Simulation summary

Within harmonic phonons in HSE06 (as a correction to r2SCAN's), orthorhombic Li3NbO4 (trilithium niobate) [Pmn2_1, no. 31] (element: Li) is found to have a HSE06 rms displacement of Li along one axis at 0 K of 0.082 Å and a HSE06 rms displacement of Li along one axis at 298 K of 0.112 Å.